Within r²SCAN, Cd1 Pb3 Se4 (space group C2/m) (-1.5% equibiaxial strain in (010)) is found to have an energy relative to the unstrained cell of 3.507 meV/atom and a mean in-plane stress, positive in tension of -1.377 GPa.

Within LDA, 2H delafossite CuAlO₂ (uniaxially strained by -1.5% along [11̄00]) is found to have an energy relative to the unstrained cell of 2.130 meV/atom and a uniaxial stress, positive in tension of -4.460 GPa.

Within PET-OMAD-S+D3(BJ) (machine-learned potential), Mo1 S3 Se5 W3 (space group P3m1) (+2% (0001) biaxial strain, out-of-plane dimension fixed) is found to have an energy relative to the unstrained cell of 12.48 meV/atom and a mean in-plane stress, positive in tension of 5.336 GPa.

Pb4CdSTe4 (space group R-3m) (+3% uniaxial strain along [1-100], other dimensions held) was studied in r²SCAN, where its energy relative to the unstrained cell equals 5.365 meV/atom and its uniaxial stress, positive in tension equals 1.644 GPa.

ZrSHCl (space group R3m) (-1.2% uniaxial strain along [1-100]) was studied in r2SCAN+D3(BJ), where its energy relative to the unstrained cell equals 1.295 meV/atom and its uniaxial stress, positive in tension equals -2.058 GPa.

Within PET-OMat-S (machine-learned potential), Ga4 Hg1 P4 Te1 (space group R3m) (-1.2% equibiaxial strain in (0001)) is found to have an energy relative to the unstrained cell of 2.696 meV/atom and a mean in-plane stress, positive in tension of -1.561 GPa.

Within r2SCAN+D3(BJ), Bi3 In1 S6 (space group R3m) (+1.5% equibiaxial strain in (0001)) is found to have an energy relative to the unstrained cell of 3.856 meV/atom and a mean in-plane stress, positive in tension of 1.617 GPa.

wurtzite InAs (uniaxially strained by -0.8% along [0001]) was studied in GFN1-xTB (tight binding), where its energy relative to the unstrained cell equals 0.405 meV/atom and its uniaxial stress, positive in tension equals -0.546 GPa.

Within PET-MAD-S 1.6 (machine-learned potential), SrClBr (space group R-3m) (+1% biaxial strain in the (11-20) plane, other dimensions held) is found to have an energy relative to the unstrained cell of 1.410 meV/atom and a mean in-plane stress, positive in tension of 0.707 GPa.

Within r²SCAN, In2 Ir1 (space group C2/m) (+3% equibiaxial strain in (001)) (remark: doubtful) is found to have an energy relative to the unstrained cell of 10.94 meV/atom.

Within PET-MAD-S 1.6 (machine-learned potential), TiS (space group P63/mmc) (-3.6% uniaxial strain along [1-100], other dimensions held) is found to have an energy relative to the unstrained cell of 11.97 meV/atom and a uniaxial stress, positive in tension of -7.301 GPa.

Within MS-PBEl, Si1 Sn1 (space group P6₃mc) (+2% equibiaxial strain in (0001)) is found to have an energy relative to the unstrained cell of 9.945 meV/atom and a mean in-plane stress, positive in tension of 2.732 GPa.

Within rev-vdW-DF2, ZrS2 (space group P63mc) (-4.5% biaxial strain in the (0001) plane) is found to have an energy relative to the unstrained cell of 49.29 meV/atom and a mean in-plane stress, positive in tension of -8.275 GPa.

Ge3 Ni4 Sn5 (space group P4̄3m) (uniaxially strained by +2.4% along [001]) was studied in HISS, where its energy relative to the unstrained cell equals 4.363 meV/atom and its uniaxial stress, positive in tension equals 3.237 GPa.

BeZnTe2 (space group P-4m2) (+1.6% uniaxial strain along [110]) was studied in r²SCAN, where its energy relative to the unstrained cell equals 1.001 meV/atom and its uniaxial stress, positive in tension equals 0.956 GPa.

Ga4 S3 Te1 (space group P3m1) (-2.25% equibiaxial strain in (0001)) was studied in optB88-vdW, where its energy relative to the unstrained cell equals 8.553 meV/atom and its mean in-plane stress, positive in tension equals -2.614 GPa.